Task: estimate the DFT-HSE06 result for a neutral Ga interstitial in In7GaAs7Sb (Cm) (32-atom cell).
Answer: calculated gap between filled and empty levels 0.000 eV

Q: What does r²SCAN+rVV10 give for O at the N position (site 2 of 4) in trigonal In2NP (P3m1, No. 156) (substitution level 1/12)?
A: The calculated gap between filled and empty levels is 0.000 eV.

Task: estimate the r²SCAN+rVV10 result for a neutral missing As atom in tetragonal BaTiNiAs2 (I-4m2, No. 119) (calculated in a cell of 25 atoms).
Answer: calculated gap between filled and empty levels 0.000 eV

Task: estimate the DD-RSH-CAM result for a neutral missing Mg atom (next to 1 As and 3 P) in trigonal CaMg2PAs (P3m1, No. 156) (calculated in a cell of 30 atoms).
Answer: calculated gap between filled and empty levels 0.000 eV

Task: estimate the r²SCAN+rVV10 result for Mo3Re2S7Te3 (Cm).
Answer: calculated gap between filled and empty levels 0.162 eV and calculated widest gap near the Fermi level 0.206 eV

Q: What does mBEEF give for Ba at the Cs position in tetragonal CsK2CoO2 (I4/mmm, No. 139) (substitution level 1/5)?
A: The calculated gap between filled and empty levels is 0.000 eV.

Q: What does DFT-PBEsol give for neutral interstitial Cd in monoclinic Cd6S2Se3Te (Pm, No. 6) (calculated in a cell of 24 atoms)?
A: The calculated gap between filled and empty levels is 0.000 eV.

Task: estimate the optB88-vdW result for Ge at the As position in orthorhombic CdSnPAs (I2_12_12_1, No. 24) (substitution level 1/10).
Answer: calculated gap between filled and empty levels 0.000 eV

Task: estimate the DFT-HSE06 result for Ga at the Ge position (5-fold site) in tetragonal GeTe (P4/m, No. 83) (substitution level 1/16).
Answer: calculated gap between filled and empty levels 0.000 eV

Q: What does r²SCAN0 give for a neutral Zn-on-N antisite in tetragonal AcZn2VN4 (I-42m, No. 121) (calculated in a cell of 32 atoms)?
A: The calculated gap between filled and empty levels is 1.401 eV, the net spin moment of the cell is 1 μB and the largest spin moment on one atom is 0.694 μB.

Q: What does DFT-PBEsol give for a neutral Se-on-S antisite in cubic FeSeS (P2_13, No. 198) (calculated in a cell of 24 atoms)?
A: The calculated gap between filled and empty levels is 0.041 eV and the calculated widest gap near the Fermi level is 0.296 eV.

Q: What does SCAN+rVV10 give for a neutral As-on-Ga antisite (site 1 of 4) in Ga7As6Sb (Imm2) (28-atom cell)?
A: The calculated gap between filled and empty levels is 0.000 eV.

Task: estimate the DFT-HSE06 result for a neutral missing In atom (site 1 of 3) in rhombohedral In3Ga2N5 (R3m, No. 160) (calculated in a cell of 30 atoms).
Answer: calculated gap between filled and empty levels 0.643 eV, net spin moment of the cell 3 μB and largest spin moment on one atom 0.614 μB

Q: What does DD-PBE0 give for Br substituting for O in YVO4 (I41/amd) (1 in 24)?
A: The calculated gap between filled and empty levels is 2.996 eV, the net spin moment of the cell is 1 μB and the largest spin moment on one atom is 0.904 μB.

Q: What does DFT-HSE06 give for Sn substituting for Ga (site 1 of 2) in In5Ga2As7 (Cm) (1 in 6)?
A: The calculated gap between filled and empty levels is 0.000 eV.

Task: estimate the optPBE-vdW result for a neutral missing In atom (site 3 of 4) in monoclinic In4Al3P5Sb2 (Cm, No. 8) (calculated in a cell of 42 atoms) (remark: doubtful: the moment doesn't fit the electron count, so bands are partly filled on this k-mesh).
Answer: calculated gap between filled and empty levels 0.000 eV

Q: What does DFT-HSE06 give for neutral interstitial Ba in rhombohedral BaTl2Cr2O8 (R-3m, No. 166) (calculated in a cell of 26 atoms)?
A: The calculated gap between filled and empty levels is 1.625 eV, the net spin moment of the cell is 2 μB and the largest spin moment on one atom is 0.984 μB.

Q: What does N12-SX give for Rh at the Sn position in L12 Pd3Sn (substitution level 1/8)?
A: The calculated gap between filled and empty levels is 0.000 eV.

Task: estimate the DFT-HSE06 result for K at the Ti position in anatase TiO2 (I4_1/amd, No. 141) (substitution level 1/10).
Answer: calculated gap between filled and empty levels 0.259 eV, net spin moment of the cell 3 μB and largest spin moment on one atom 0.706 μB

Q: What does DFT-HSE06 give for Pb at the Ga position (site 2 of 3) in trigonal ScIn2Ga3N6 (P3m1, No. 156) (x_Pb = 8.33%)?
A: The calculated gap between filled and empty levels is 0.000 eV.

Q: What does r²SCAN+D4 give for Br at the Te position (site 1 of 3) in monoclinic Ga8Te3Se5 (Pm, No. 6) (substitution level 1/6)?
A: The calculated gap between filled and empty levels is 0.000 eV.

Q: What does SOGGA give for monoclinic Li3YAs2 (C2/m, No. 12)?
A: The calculated gap between filled and empty levels is 0.000 eV.

Q: What does r²SCAN+rVV10 give for Pb substituting for Bi (site 1 of 2) in Bi2InSb3Te9 (P3m1) (1 in 6)?
A: The calculated gap between filled and empty levels is 0.000 eV.

Task: estimate the DFT-HSE06 result for monoclinic In7P2As4Sb (Cm, No. 8).
Answer: calculated gap between filled and empty levels 0.000 eV

Q: What does mBEEF give for monoclinic In2PSb (Pm, No. 6)?
A: The calculated gap between filled and empty levels is 0.000 eV.

Q: What does HSE12s give for trigonal Ga6Al2AsSb7 (P3m1, No. 156)?
A: The calculated gap between filled and empty levels is 0.000 eV.

Task: estimate the DFT-HSE06 result for In at the Ga position in cubic La5Ru3Ga2 (I2_13, No. 199) (substitution level 1/8).
Answer: calculated gap between filled and empty levels 0.000 eV

Task: estimate the DD-r²SCANH result for Ti at the Al position in chalcopyrite AgAlSe2 (I-42d, No. 122) (substitution level 1/10).
Answer: calculated gap between filled and empty levels 2.371 eV, net spin moment of the cell 1 μB and largest spin moment on one atom 0.922 μB

Task: estimate the DFT-PBEsol result for InGa5BAs7 (R3m).
Answer: calculated gap between filled and empty levels 0.000 eV

Task: estimate the vdW-DF3-opt2 result for chalcopyrite CuInS2 (I-42d).
Answer: calculated gap between filled and empty levels 0.000 eV

Q: What does DFT-PBEsol give for monoclinic Cd5S3Te2 (Cm, No. 8)?
A: The calculated gap between filled and empty levels is 0.199 eV.

Q: What does DFT-PBEsol give for a neutral H vacancy in BaAlSnH (P3m1) (36-atom cell)?
A: The calculated gap between filled and empty levels is 0.000 eV.